orthorhombic V2MoO8 [Cmm2] by HSE06 -> strong-absorption onset (α = 10 μm⁻¹) 3.486 eV, R(589 nm) 19.05 %, index of refraction at 589 nm 2.549, imaginary part of the refractive index at 589 nm 0.000, index of refraction at 193 nm 1.736, imaginary part of the refractive index at 193 nm 1.324
rhombohedral Ti2Co3Mg2 [R3m] by r2SCAN -> ΔHf 0.2 eV/atom
orthorhombic CISb [Pmmn] by DD-r²SCANH -> calculated E_gap 3.1 eV
orthorhombic Ta3Pt4Cu [Pmmm] by PBEsol -> electronic density of states near the Fermi level (within about 0.2 eV) 0.576 states/eV per atom
monoclinic Au8AgSn2 [C2/m], uniaxial strain ε = -0.5% along [100] by PBEsol -> unit-cell parameter a 15.20 angstrom, length of lattice vector b 4.158 angstrom, unit-cell parameter c 6.569 angstrom, crystal density 15.90 g/cm³, mean nearest-neighbor separation 2.877 angstrom, shortest Ag–X distance (X in the first shell) 2.889 angstrom
hexagonal Hf4AuC2As [P-6m2] by r2SCAN -> ΔHf -1.0 eV/atom
tetragonal ordered Mg0.5Zn0.5S [P-4m2], (001) biaxial strain, ε = +1.5% by GW (G0W0@HSE06) -> calculated min. direct gap 4.512 eV
dhcp aluminum, (0001) biaxial strain, ε = +2.25% by PET-MAD-S 1.6 (machine-learned potential) -> ΔE vs. the undeformed cell 7.404 meV atom⁻¹, mean in-plane stress (negative in compression) 3.167 GPa
monoclinic FeCoMnNi [P2/m] by r2SCAN (remark: not the ground state) -> electronic density of states near the Fermi level (within about 0.2 eV) 0.848 states/eV per atom, ⟨vF⟩ 2.960 10⁵ m/s, spin polarisation in the vicinity of the Fermi level -53.80 %, largest on-site spin moment 3.257 μ_B
tetragonal MgLa2C2 [I4/mmm] by AM05 (remark: doubtful: it includes the strain energy of another functional's geometry) -> ΔHf 0.2 eV/atom
C2H3N [Cmc21], at 3 GPa by HSE06+D3 -> electron effective mass m* 0.97 m₀
WC-type ZrSe [P-6m2] by GFN1-xTB (tight binding) -> volume 22 Å3/atom
tetragonal MgLa2Cu3Al4 [P-4m2] by LDA (remark: doubtful) -> electronic density of states near the Fermi level (within about 0.2 eV) 0.728 states/eV per atom
monoclinic La4SnTe4 [C2/m] by PET-OMAD-S (machine-learned potential) (remark: without LO-TO splitting) -> ω_max(Γ) 139 cm-1
rhombohedral Cs4CdSc2Cl12 [R-3m] by PET-OMAD-S (machine-learned potential) (remark: without LO-TO splitting) -> ω_max(Γ) 358 cm-1
hexagonal tin ditelluride (SnTe2) [P6_3mc], uniaxial strain ε = -1.5% along [0001] by LDA -> electronic density of states near the Fermi level (within about 0.2 eV) 0.500 states/eV per atom
cubic cesium hexachloroniobate(V) (CsNbCl6) [F-43m] by HSE06 -> electron effective mass m* 2.40 m₀
Cu2SiS2Se [Imm2] by PBEsol -> calculated E_gap 0.3 eV
hexagonal VCu3 [P6_3/mmc], in the unit cell of VPd3 by r2SCAN -> total magnetic moment per atom 0.7 μB per atom
rhombohedral gallium nitride (GaN) [R3m], in the unit cell of AlN by MVS -> hole effective mass (harmonic mean over directions) 0.500 m₀; vs lab value: unstrained GaN (hexagonal, P63mc): hole mass 0.6 m_e (298 K)
Ca2LaTaO6 [P21/c] by HSEsol -> calculated min. direct gap 5.538 eV
monoclinic CaPb2O5 [C2/c] by PBEsol -> ΔHf -1.4 eV/atom
cubic CrZn3Se4 [P-43m], ferromagnetic (110) sheets with alternating magnetization by HSE06 -> calculated E_gap 0.0 eV
triclinic C4H20Cl6Ir2O6 [P-1], (001) biaxial strain, ε = +0.8% by r²SCAN+D3(BJ)-ATM (remark: doubtful) -> electron effective mass m* 4.06 m₀
trigonal PbMgS2 [P3m1], under 8 GPa pressure by AM05 -> volume 25 Å3/atom
PbZnSe2 [Pmmn] by rev-vdW-DF2 -> G_VRH 13.70 GPa, E_Hill 35.40 GPa, Hill-averaged Poisson ratio 0.292
orthorhombic TiTaCo2Al4 [Pmm2] by r2SCAN -> volume 14 Å3/atom
cubic MnRhCoSi [F-43m], -3% biaxial (001) strain at constant perpendicular cell length by HSE12 -> electronic density of states near the Fermi level (within about 0.2 eV) 0.180 states/eV per atom, spin polarisation in the vicinity of the Fermi level 72.63 %, largest on-site spin moment 3.753 μ_B
orthorhombic MgSc2O4 [Cmce] by PBEsol -> volume 11 Å3/atom
trigonal TiMoReS6 [P3m1], under 1 GPa pressure by r2SCAN -> electronic density of states near the Fermi level (within about 0.2 eV) 0.329 states/eV per atom, spin polarisation in the vicinity of the Fermi level 50.24 %, largest on-site spin moment 0.478 μ_B
orthorhombic MgLi5Mn3Ni3 [Imm2] by HSE06 -> ΔHf 0.1 eV/atom
tetragonal Co3Sn2 [P4/mmm] by r2SCAN (remark: doubtful) -> electronic density of states near the Fermi level (within about 0.2 eV) 0.470 states/eV per atom, spin polarisation in the vicinity of the Fermi level -39.53 %